Simulation summary

Calculations on a sheet of InGaSeTe (two layers, parallel, Te over In) with LDA (remark: doubtful) yield an electron affinity of 4.8 eV.